Calculations on GeSiO₄ [Cmmm] with WC yield a calculated bandgap of 3.02 eV. With rev-vdW-DF2, we obtain for MoSeTe [P6₃mc] (at 2 GPa) an a-axis length of 3.392 Å, a unit-cell edge length c of 13.16 Å, a theoretical density of 7.666 g/cm3, a mean nearest-neighbour distance of 2.601 Å, a min. Mo–1NN distance of 2.544 Å and a longest Mo–X distance (X = first-shell neighbor) of 2.715 Å. Calculations on Hf₂MoRu₃Si₃ [Amm2] with PET-OMAD-S (machine-learned potential) yield a lowest q = 0 optical phonon frequency ν_opt (minus sign if imaginary) of 97.71 1/cm. With PBE, we obtain for TiWMoAl [F-43m] an a-axis length of 6.316 Å, a theoretical density of 9.351 g/cm3 and a mean nearest-neighbour distance of 2.735 Å.